Computed values

| crystal | symmetry | case | method | remark | principal ²⁹Si hyperfine value (smallest in size) [MHz] | principal ²⁹Si hyperfine value (middle in size) [MHz] | principal ²⁹Si hyperfine value (largest in size) [MHz] |
|---|---|---|---|---|---|---|---|
| diamond cubic Si | Fd-3m | interstitial Os, charge 0, spin 1, about Td symmetry, nucleus: Si with 4 Si at 2.35 to 2.36 Å, 4.51 Å from the atom with the most spin, mean of 12 alike | HSE | the isotropic part lacks core polarization | -10.9 | -11.2 | -13.7 |